Relaxed structures from a DFT study of SiH3N(CH3)2 adsorbed on Ni/Si-terminated NiSi(111) precovered with 1.9 (EtCp) per nm²

They can include metastable forms and reference structures, such as a clean host or a free molecule. Learned potentials proposed many of the starting structures, and made any amorphous part.

A slab (C23H36NNi56Si65), relaxed in rev-vdW-DF2 with the first 68 atoms held:
181
Lattice="12.7812 0 0 -2.3901 12.0786 0 0 0 32.5" pbc="T T F"
Si 12.391 1.375 6
Si 5.402 4.395 6
Si 11.195 7.415 6
Si 4.207 10.434 6
Ni 7.761 0.351 6.214
Ni 0.773 3.371 6.214
Ni 6.566 6.391 6.214
Ni -0.422 9.41 6.214
Si 2.795 2.331 6.349
Si 8.588 5.351 6.349
Si 1.6 8.37 6.349
Si 7.393 11.39 6.349
Si 8.068 2.721 6.425
Si 1.08 5.741 6.425
Si 6.873 8.76 6.425
Si -0.115 11.78 6.425
Ni 10.09 1.681 6.56
Ni 3.102 4.701 6.56
Ni 8.895 7.721 6.56
Ni 1.907 10.74 6.56
Si 5.46 0.657 6.774
Si 11.253 3.677 6.774
Si 4.265 6.697 6.774
Si 10.058 9.716 6.774
Ni 4.741 2.824 7.511
Ni 10.534 5.844 7.511
Ni 3.546 8.863 7.511
Ni 9.339 11.883 7.511
Ni 1.213 1.257 7.78
Ni 7.007 4.277 7.78
Ni 0.018 7.296 7.78
Ni 5.811 10.316 7.78
Si 7.483 0.404 8.517
Si 0.494 3.424 8.517
Si 6.288 6.443 8.517
Si -0.701 9.463 8.517
Ni 8.646 2.4 8.731
Ni 1.658 5.42 8.731
Ni 7.451 8.439 8.731
Ni 0.463 11.459 8.731
Si 10.668 1.36 8.866
Si 3.16 1.75 8.942
Si 3.68 4.379 8.866
Si 8.953 4.77 8.942
Si 9.473 7.399 8.866
Si 1.965 7.789 8.942
Si 2.485 10.419 8.866
Si 7.758 10.809 8.942
Ni 5.182 0.71 9.077
Ni 10.975 3.73 9.077
Ni 3.987 6.749 9.077
Ni 9.78 9.769 9.077
Si 6.345 2.706 9.291
Si -0.643 5.725 9.291
Si 5.15 8.745 9.291
Si -1.838 11.765 9.291
Ni -0.167 1.853 10.028
Ni 5.627 4.873 10.028
Ni -1.362 7.892 10.028
Ni 4.432 10.912 10.028
Ni 9.087 0.286 10.296
Ni 2.099 3.305 10.296
Ni 7.892 6.325 10.296
Ni 0.903 9.345 10.296
Si 8.368 2.453 11.033
Si 1.38 5.472 11.033
Si 7.173 8.492 11.033
Si 0.185 11.512 11.033
Ni 3.734 1.426 11.236
Ni 8.342 10.503 11.245
Ni 9.538 4.467 11.274
Ni 2.54 7.493 11.264
Si 5.737 0.365 11.413
Si 11.548 3.374 11.418
Si 4.525 6.398 11.42
Si 9.831 6.837 11.415
Si 10.346 9.448 11.408
Si 2.86 9.824 11.441
Si 11.045 0.76 11.508
Si 4.043 3.772 11.47
Ni 6.08 2.714 11.565
Ni -0.938 5.742 11.554
Ni 4.886 8.76 11.572
Ni -2.096 11.797 11.604
Si 7.252 4.731 11.726
Si 6.077 10.77 11.726
Si 1.447 1.738 11.776
Si 0.268 7.735 11.798
Ni 0.705 3.902 12.538
Ni 7.64 0.879 12.596
Ni 6.422 6.923 12.602
Ni -0.529 9.924 12.612
Ni 9.947 2.342 12.833
Ni 2.95 5.307 12.849
Ni 8.723 8.375 12.803
Ni 1.751 11.365 12.802
Si 3.41 1.314 13.642
Si 9.132 4.374 13.65
Ni 10.269 6.416 13.607
Ni 3.4 9.41 13.649
Si 8.018 10.454 13.647
Ni 11.603 0.426 13.745
Ni 4.614 3.359 13.678
Si 2.226 7.38 13.661
Ni 6.847 4.692 13.87
Si -0.565 5.325 13.915
Ni 5.681 10.738 13.862
Ni 1.08 1.728 13.959
Si 6.771 2.487 14.022
Si 11.886 2.821 14.033
Ni -0.115 7.579 13.989
Si 5.553 8.536 14.029
Si 10.65 8.71 13.956
Si 3.641 11.718 14.043
Si 4.827 5.691 14.055
Si -1.366 11.585 14.072
Si 9.324 0.632 14.225
Si 2.396 3.541 14.228
Si 8.074 6.695 14.23
Si 1.167 9.659 14.209
C 7.127 1.646 15.737
C -1.028 10.633 15.748
C 6.198 0.405 15.841
C 5.899 7.696 15.753
C 10.836 9.378 15.764
C 4.997 6.438 15.856
C 0.412 10.069 15.944
C 8.562 1.086 15.959
C 7.343 7.155 15.972
H 5.211 0.637 16.272
H 4.004 6.642 16.286
H 9.87 9.547 16.265
C -1.089 8.3 16.377
H 9.22 1.804 16.476
H 6.888 2.374 16.535
H 7.995 7.884 16.48
H 5.65 8.422 16.549
C 0.206 8.697 16.534
H 7.638 10.608 16.503
H 1.065 10.728 16.539
H 9.029 4.898 16.612
C 5.839 5.466 16.629
H 0.869 5.93 16.599
H 2.235 8.073 16.565
H -1.28 11.315 16.581
C 4.638 11.502 16.616
C 7.131 5.861 16.723
H 11.293 7.333 16.688
C 5.94 11.871 16.702
H 5.448 4.522 17.016
H 4.235 10.564 17.008
C 1.331 7.97 17.199
C 7.057 11.088 17.32
C 8.258 5.127 17.378
H 10.934 0.596 17.537
C 1.076 6.5 17.519
H 7.893 4.158 17.758
H 6.636 10.266 17.923
H 1.953 6.05 18.006
H 1.576 8.527 18.125
H 0.217 6.377 18.196
H 9.326 6.877 18.154
C 8.025 11.929 18.159
C 8.921 5.919 18.514
H 8.792 11.29 18.621
H 9.885 0.385 18.963
H 9.755 5.349 18.951
H 8.2 6.138 19.315
H 8.784 3.047 20.101
H 7.735 1.661 20.508
C 8.049 2.675 20.838
H 7.168 3.333 20.798
H 10.608 2.302 21.548
H 9.707 0.835 22.019
N 8.631 2.68 22.171
C 9.859 1.908 22.258
H 10.285 1.974 23.269
H 6.714 4.023 23.327
Si 7.623 2.865 23.566
H 6.76 1.675 23.883
H 8.518 3.104 24.734

A slab (C21H27Ni56Si64), relaxed in rev-vdW-DF2 with the first 68 atoms held:
168
Lattice="12.7812 0 0 -2.3901 12.0786 0 0 0 27.5" pbc="T T F"
Si 12.391 1.375 6
Si 5.402 4.395 6
Si 11.195 7.415 6
Si 4.207 10.434 6
Ni 7.761 0.351 6.214
Ni 0.773 3.371 6.214
Ni 6.566 6.391 6.214
Ni -0.422 9.41 6.214
Si 2.795 2.331 6.349
Si 8.588 5.351 6.349
Si 1.6 8.37 6.349
Si 7.393 11.39 6.349
Si 8.068 2.721 6.425
Si 1.08 5.741 6.425
Si 6.873 8.76 6.425
Si -0.115 11.78 6.425
Ni 10.09 1.681 6.56
Ni 3.102 4.701 6.56
Ni 8.895 7.721 6.56
Ni 1.907 10.74 6.56
Si 5.46 0.657 6.774
Si 11.253 3.677 6.774
Si 4.265 6.697 6.774
Si 10.058 9.716 6.774
Ni 4.741 2.824 7.511
Ni 10.534 5.844 7.511
Ni 3.546 8.863 7.511
Ni 9.339 11.883 7.511
Ni 1.213 1.257 7.78
Ni 7.007 4.277 7.78
Ni 0.018 7.296 7.78
Ni 5.811 10.316 7.78
Si 7.483 0.404 8.517
Si 0.494 3.424 8.517
Si 6.288 6.443 8.517
Si -0.701 9.463 8.517
Ni 8.646 2.4 8.731
Ni 1.658 5.42 8.731
Ni 7.451 8.439 8.731
Ni 0.463 11.459 8.731
Si 10.668 1.36 8.866
Si 3.16 1.75 8.942
Si 3.68 4.379 8.866
Si 8.953 4.77 8.942
Si 9.473 7.399 8.866
Si 1.965 7.789 8.942
Si 2.485 10.419 8.866
Si 7.758 10.809 8.942
Ni 5.182 0.71 9.077
Ni 10.975 3.73 9.077
Ni 3.987 6.749 9.077
Ni 9.78 9.769 9.077
Si 6.345 2.706 9.291
Si -0.643 5.725 9.291
Si 5.15 8.745 9.291
Si -1.838 11.765 9.291
Ni -0.167 1.853 10.028
Ni 5.627 4.873 10.028
Ni -1.362 7.892 10.028
Ni 4.432 10.912 10.028
Ni 9.087 0.286 10.296
Ni 2.099 3.305 10.296
Ni 7.892 6.325 10.296
Ni 0.903 9.345 10.296
Si 8.368 2.453 11.033
Si 1.38 5.472 11.033
Si 7.173 8.492 11.033
Si 0.185 11.512 11.033
Ni 9.536 4.463 11.243
Ni 2.537 7.465 11.236
Ni 3.74 1.453 11.264
Ni 8.344 10.505 11.272
Si 5.72 0.352 11.427
Si 11.025 0.796 11.424
Si 11.535 3.402 11.416
Si 4.054 3.785 11.438
Si 4.535 6.401 11.416
Si 10.355 9.416 11.416
Si 9.85 6.799 11.503
Si 2.847 9.811 11.475
Ni 6.079 2.716 11.57
Ni -0.902 5.754 11.603
Ni 4.885 8.753 11.567
Ni -2.13 11.785 11.562
Si 7.272 4.729 11.727
Si 6.06 10.769 11.721
Si 1.467 1.696 11.768
Si 0.251 7.777 11.774
Ni -0.491 9.943 12.539
Ni 7.619 0.881 12.595
Ni 0.662 3.877 12.605
Ni 6.443 6.913 12.59
Ni 9.919 2.334 12.812
Ni 2.934 5.31 12.81
Ni 8.75 8.383 12.827
Ni 1.763 11.348 12.857
Ni 11.457 0.375 13.622
Ni 4.581 3.363 13.642
Si 9.211 4.415 13.643
Si 2.212 7.347 13.641
Si 3.413 1.331 13.665
Ni 10.405 6.467 13.737
Ni 3.419 9.393 13.683
Si 7.932 10.412 13.653
Ni 1.066 1.515 13.928
Ni 6.874 4.699 13.863
Ni 5.649 10.726 13.86
Si -1.777 11.349 13.937
Si 6.735 2.497 14.007
Si 11.848 2.661 13.986
Si 4.828 5.67 14.03
Ni -0.117 7.77 13.956
Si 5.575 8.522 14.015
Si 10.688 8.857 14.032
Si -0.163 5.551 14.051
Si 3.639 11.717 14.089
Si 9.255 0.649 14.237
Si 2.34 3.582 14.217
Si 8.131 6.674 14.217
Si 1.201 9.579 14.225
C 7.082 1.685 15.737
C 0.158 4.622 15.735
C 5.927 7.67 15.723
C 11.999 3.387 15.787
C 5.003 6.427 15.826
C 6.193 0.421 15.88
C 1.585 4.032 15.948
C 7.364 7.12 15.95
C 8.526 1.158 15.969
H 11.014 3.607 16.227
H 5.193 0.637 16.288
H 4.019 6.654 16.267
H 9.184 1.909 16.44
C 0.03 2.353 16.512
H 6.83 2.424 16.52
H 8.832 4.548 16.481
H 2.25 4.718 16.497
H 8.014 7.838 16.475
H 5.678 8.398 16.514
H 3.24 1.767 16.551
C 1.334 2.709 16.633
H -0.078 5.325 16.555
C 5.84 5.44 16.587
C 7.139 5.818 16.68
H 7.764 10.928 16.744
C 4.644 11.583 16.724
C 5.93 11.999 16.805
H 12.396 1.403 16.859
H 5.443 4.496 16.971
H 4.245 10.672 17.174
C 2.428 1.928 17.288
C 8.259 5.038 17.297
H 9.759 6.615 17.487
C 7.088 11.365 17.509
H 2.053 0.929 17.565
H 7.839 4.222 17.909
H 10.076 0.091 17.977
C 9.236 5.882 18.121
H 6.182 9.47 18.122
H 3.433 3.619 18.252
C 3.02 2.634 18.516
H 10 5.243 18.587
C 6.734 10.315 18.559
H 8.716 6.431 18.921
H 3.834 2.035 18.95
H 7.643 9.909 19.025
H 2.255 2.787 19.29
H 6.106 10.748 19.352
